Within transition-state theory on r2SCAN+rVV10, the reaction Ru(EtCp)(dmpd) → C14H19Ru* + H* (by C-H scission; Ru(EtCp)(dmpd) = (2,4-dimethylpentadienyl)(ethylcyclopentadienyl)ruthenium) at a full inhibitor layer of (dimethylamino)trimethylsilane (bound by SiMe3(NMe2) → SiC5H14N* + ½ H2; 1.9 per nm²), less one molecule per cell, on Ru(0001) (clean surface) (lateral cell area 1.57 nm², under 10 Pa of gas) (remark: not checked against measurements; an unconfirmed saddle; with estimated vibrations) is found to have a log10 of the net rate per site in s⁻¹, ignoring competing reactions (150 °C) of 4.2, a log10 of the net rate per site in s⁻¹, ignoring competing reactions (250 °C) of 4.1 and a log10 of the net rate per site in s⁻¹, ignoring competing reactions (350 °C) of 4.1.
Within transition-state theory on ωB97M-V//r2SCAN+rVV10, the reaction O-H* + AsH3 → O-AsH2* + H2 on non-crystalline SiO$_{2}$ with 4.1 surface OH groups per square nanometer (lateral cell area 1.45 nm², under 10 Pa of gas) (remark: r2SCAN+rVV10 missed its lab check on sticking probabilities; one patch of a glass that a learned potential made; the slab has a lower form; with estimated vibrations) is found to have a log10 of the net rate per site in s⁻¹, ignoring competing reactions (150 °C) of -27.5, a log10 of the net rate per site in s⁻¹, ignoring competing reactions (250 °C) of -21.9, a log10 of the net rate per site in s⁻¹, ignoring competing reactions (350 °C) of -18.1 and a log10 of the net rate per site in s⁻¹, ignoring competing reactions (450 °C) of -15.4.
The reaction N-H* + Ru(tmm)(CO)3 → N-Ru(CO)3(tmm·H)* (Ru(tmm)(CO)3 = tricarbonyl(trimethylenemethane)ruthenium) at a full inhibitor layer of acetylacetone (enol) (bound by Hacac + NH2* → C5H7O2* + NH3; 3.4 per nm²) on a-Si$_{3}$N$_{4}$ surface bearing 4.3 NH$_{2}$ groups and 4.3 NH groups per nm² (lateral cell area 1.16 nm², under 10 Pa of gas) was studied in transition-state theory on rev-vdW-DF2//r2SCAN+rVV10 (remark: not checked against measurements; from a constrained structure, not a true saddle; its edge-sharing tetrahedra may be unusually reactive; one patch of a glass that a learned potential made; the final products' energy is unknown; the slab has a lower form; with estimated vibrations), where its log10 of the net rate per site in s⁻¹, ignoring competing reactions (150 °C) equals -44.1, its log10 of the net rate per site in s⁻¹, ignoring competing reactions (250 °C) equals -35.8 and its log10 of the net rate per site in s⁻¹, ignoring competing reactions (350 °C) equals -30.1.
Within transition-state theory on optB88-vdW//r2SCAN+rVV10, the reaction ZrCp(NMe2)3 → C11H22N3Zr* + H* (by C-H scission; ZrCp(NMe2)3 = (cyclopentadienyl)tris(dimethylamido)zirconium) at a full inhibitor layer of aniline (bound by aniline → C6H6N* + ½ H2; 2.0 per nm²) on bare W(110) (1.48 nm² cell, gas at 10 Pa) (remark: not checked against measurements; assumes that the H is carried off; its electronic state is in doubt; with estimated vibrations) is found to have a log10 of the net rate per site in s⁻¹, ignoring competing reactions (150 °C) of -0.1, a log10 of the net rate per site in s⁻¹, ignoring competing reactions (250 °C) of -1.4 and a log10 of the net rate per site in s⁻¹, ignoring competing reactions (350 °C) of -2.3.
The reaction MoCl5 → MoCl4* + Cl* at a full inhibitor layer of butylphosphonic acid (bound by BuPO3H2 + OH* → PC4H10O3* + H2O; 5.4 per nm²), less one molecule per cell, on non-crystalline Al$_{2}$O$_{3}$ with 7.2 surface OH groups per square nanometer (lateral cell area 1.11 nm², under 10 Pa of gas) was studied in transition-state theory on r2SCAN+rVV10 (remark: not checked against measurements; a surface atom is drawn up, over an unknown barrier; an unconfirmed saddle; one patch of a glass that a learned potential made; the product can fall back, so it assumes a further step that takes 1 s; the reference layer relaxed to a lower form; the slab has a lower form; with estimated vibrations), where its log10 of the net rate per site in s⁻¹, ignoring competing reactions (250 °C) equals -8.9, its log10 of the net rate per site in s⁻¹, ignoring competing reactions (400 °C) equals -7.6 and its log10 of the net rate per site in s⁻¹, ignoring competing reactions (550 °C) equals -8.3.
Within transition-state theory on rev-vdW-DF2//r2SCAN+rVV10, the reaction Ru(tmm)(CO)3 → Ru(tmm)(CO)2* + CO (Ru(tmm)(CO)3 = tricarbonyl(trimethylenemethane)ruthenium) at a full inhibitor layer of bis(dimethylamino)dimethylsilane (bound by SiMe2(NMe2)2 + H* → SiC4H12N* + C2H7N; 1.7 per nm²) on amorphous HfO2 with 6.7 OH per nm² (1.19 nm² cell, gas at 10 Pa) (remark: not checked against measurements; one patch of a glass that a learned potential made; with estimated vibrations) is found to have a log10 of the net rate per site in s⁻¹, ignoring competing reactions (150 °C) of -21.7, a log10 of the net rate per site in s⁻¹, ignoring competing reactions (250 °C) of -17.7 and a log10 of the net rate per site in s⁻¹, ignoring competing reactions (350 °C) of -14.9.
Within transition-state theory on optB88-vdW//r2SCAN+rVV10, the reaction [C8H20NSi]* + HfCp(NMe2)3 → NMe2* + [C8H20NSi]Hf(C5H5)(NMe2)2* (HfCp(NMe2)3 = (cyclopentadienyl)tris(dimethylamido)hafnium) at a full inhibitor layer of butyl(dimethylamino)dimethylsilane (bound by SiMe2(nBu)(NMe2) → SiC8H20N* + ½ H2; 1.3 per nm²) on Cu(111) (clean surface) (lateral cell area 1.48 nm², under 10 Pa of gas) (remark: not checked against measurements; a structure isn't fully relaxed; from a constrained structure, not a true saddle; the final products' energy is unknown; with estimated vibrations) is found to have a log10 of the net rate per site in s⁻¹, ignoring competing reactions (150 °C) of -22.0, a log10 of the net rate per site in s⁻¹, ignoring competing reactions (250 °C) of -18.3 and a log10 of the net rate per site in s⁻¹, ignoring competing reactions (350 °C) of -15.8.